Computed values

With r²SCAN, we obtain for the GeNbS2(10-13) surface (P-6m2) a surface formation energy of 0.15 J m⁻².

With GGA-PBE, we obtain for the MoP(10-10) surface (P-6m2) a surface formation energy of 2.12 J m⁻².

With r²SCAN, we obtain for the PdPtSi3(0001) surface (P6_3mc) a surface formation energy of 1.12 J m⁻².

With GGA-PBE, we obtain for the BaAl2(10-11) surface (P6/mmm) a surface formation energy of 0.62 J m⁻².

With r²SCAN+rVV10, we obtain for the ZnAlAsSe(01-18) surface (R3m) a surface formation energy of 0.78 J m⁻².

With r²SCAN, we obtain for the Er3Pt2(110) surface (I4/mcm) a surface formation energy of 1.22 J m⁻².

With r²SCAN+rVV10, we obtain for the CeCuAs2(001) surface (P4/nmm) a surface formation energy of 1.36 J m⁻².

With GGA-PBE, we obtain for the ZrZn2Al(111) surface (Fm-3m) (a different cut) a surface formation energy of 0.82 J m⁻².